DFT results

Within r²SCAN+rVV10, molybdenum diselenide (0001)/ruthenium diantimonide (010) is found to have a work per unit area to separate the interface into two free surfaces of 0.36 J/m², a shortest nearest-neighbor distance across the interface of 3.40 Å and an interfacial dipole of 0.08 eV. Within r²SCAN+rVV10, ScPt(110)/copper indium oxide (01-12) (remark: this method failed a lab check: work of separation) is found to have a work per unit area to separate the interface into two free surfaces of 2.18 J/m². Within r²SCAN+rVV10, cubic copper(I) iodide (110)/magnesium scandium sulfide (110) is found to have a work per unit area to separate the interface into two free surfaces of 0.51 J/m², a shortest nearest-neighbor distance across the interface of 2.18 Å and an interfacial dipole of 0.64 eV. Within r²SCAN+rVV10, hafnium(0001)/FeNi$_3$(111) is found to have a work per unit area to separate the interface into two free surfaces of 4.81 J/m², a shortest nearest-neighbor distance across the interface of 2.43 Å and a Φ(Hf) − Φ(FeNi$_3$) of -0.60 eV. potassium(110) on top of lithium oxide (110) (antifluorite structure) was studied in r²SCAN+rVV10 (remark: this method failed a lab check: a work of adhesion's change between two substrates), where its reversible work per unit area to separate the interface into two free surfaces equals 0.34 J/m², its W$_{ad}$ (capped at 2γ_metal) equals 0.26 J/m² and its wetting angle equals 0 deg. iridium(001) on top of zinc fluoride (110) (rutile structure) was studied in r²SCAN+rVV10 (remark: this method failed a lab check: a work of adhesion's change between two substrates), where its reversible work per unit area to separate the interface into two free surfaces equals 0.88 J/m², its W$_{ad}$ (capped at 2γ_metal) equals 0.88 J/m² and its wetting angle equals 139 deg. Within r²SCAN+rVV10, nickel monosilicide (001)/sodium chloride (100) (remark: this method failed a lab check: work of separation) is found to have a work per unit area to separate the interface into two free surfaces of 0.35 J/m². Within r²SCAN+rVV10, Pm-3m Ni3Si(110) on I-42d CuInTe2(110) (remark: this method failed a lab check: work of separation) is found to have a work per unit area to separate the interface into two free surfaces of 2.30 J/m². ruthenium aluminide (110) on top of Mo-terminated molybdenum monocarbide (0001) (tungsten carbide structure) was studied in r²SCAN+rVV10, where its reversible work per unit area to separate the interface into two free surfaces equals 4.79 J/m², its W$_{ad}$ (capped at 2γ_metal) equals 4.79 J/m², its wetting angle equals 40 deg and its film–substrate separation equals 2.31 Å. neodymium(0001)/neodymium aluminate (0001) was studied in r²SCAN+rVV10 (remark: this method failed a lab check: work of separation), where its work per unit area to separate the interface into two free surfaces equals 2.14 J/m². Within r²SCAN+rVV10, scandium trialuminide (111) on top of potassium bromide (001) (rock salt structure) (remark: this method failed a lab check: a work of adhesion's change between two substrates) is found to have a reversible work per unit area to separate the interface into two free surfaces of 0.37 J/m², a W$_{ad}$ (capped at 2γ_metal) of 0.37 J/m² and a wetting angle of 139 deg. Co$_2$FeAl(100)/strontium stannate (010) was studied in r²SCAN+rVV10 (remark: this method failed a lab check: work of separation), where its work per unit area to separate the interface into two free surfaces equals 2.66 J/m². Within r²SCAN+rVV10, zinc(0001) on top of calcium tungstate (001) (scheelite structure) (remark: this method failed a lab check: a work of adhesion's change between two substrates) is found to have a reversible work per unit area to separate the interface into two free surfaces of 0.37 J/m², a W$_{ad}$ (capped at 2γ_metal) of 0.37 J/m² and a wetting angle of 111 deg. SrN$_6$(001)/tin selenide (010) (Cmcm) was studied in r²SCAN+rVV10, where its work per unit area to separate the interface into two free surfaces equals 0.19 J/m², its shortest nearest-neighbor distance across the interface equals 3.30 Å and its interfacial dipole equals -0.17 eV. osmium(0001) on top of nickel germanide (011) (MnP structure) was studied in r²SCAN+rVV10, where its reversible work per unit area to separate the interface into two free surfaces equals 3.02 J/m², its W$_{ad}$ (capped at 2γ_metal) equals 3.02 J/m², its wetting angle equals 100 deg and its film–substrate separation equals 2.04 Å. R3m NiS(10-11) on P63/mmc Na3P(10-10) was studied in r²SCAN+rVV10 (remark: this method failed a lab check: work of separation), where its work per unit area to separate the interface into two free surfaces equals 1.04 J/m². Within r²SCAN+rVV10, I4/mmm Ca4P2O(110) on Pmc21 AlInN2(100) [wurtzite (11-20)] is found to have a work per unit area to separate the interface into two free surfaces of 1.63 J/m², a shortest nearest-neighbor distance across the interface of 2.17 Å and an interfacial dipole of -2.34 eV. Within r²SCAN+rVV10, magnesium telluride (11-20)/zinc-blende boron nitride (110) is found to have a work per unit area to separate the interface into two free surfaces of 0.25 J/m², a shortest nearest-neighbor distance across the interface of 2.28 Å and an interfacial dipole of 0.18 eV. Within r²SCAN+rVV10, tetragonal barium titanate (110)/SrZrN$_2$(10-14) is found to have a work per unit area to separate the interface into two free surfaces of 1.39 J/m², a shortest nearest-neighbor distance across the interface of 1.83 Å and an interfacial dipole of 0.77 eV. I-42d CdSnAs2(110) on Fm-3m PbSe(110) was studied in r²SCAN+rVV10, where its work per unit area to separate the interface into two free surfaces equals 0.90 J/m², its shortest nearest-neighbor distance across the interface equals 2.64 Å and its interfacial dipole equals 0.43 eV. scandium monoselenide (100)/ScAuSn(110) was studied in r²SCAN+rVV10 (remark: this method failed a lab check: work of separation), where its work per unit area to separate the interface into two free surfaces equals 1.41 J/m². C2/m Al2O3(100) on F-43m GaSb(110) was studied in r²SCAN+rVV10, where its work per unit area to separate the interface into two free surfaces equals 0.23 J/m², its shortest nearest-neighbor distance across the interface equals 3.26 Å and its interfacial dipole equals -0.01 eV. Zr$_9$S$_2$(001)/Cu$_2$HgSiTe$_4$(001) was studied in r²SCAN+rVV10 (remark: this method failed a lab check: work of separation), where its work per unit area to separate the interface into two free surfaces equals 2.90 J/m². Within r²SCAN+rVV10, aluminum(111) on top of scandium phosphate (100) (zircon structure) (remark: this method failed its lab check) is found to have a reversible work per unit area to separate the interface into two free surfaces of 0.53 J/m², a W$_{ad}$ (capped at 2γ_metal) of 0.53 J/m² and a wetting angle of 119 deg.